Computed values

| Crystal | Space group | Theory | Calculated lowest direct bandgap [eV] |
|---|---|---|---|
| RbTaSe2 | No. 187 | SCAN | 1.021 |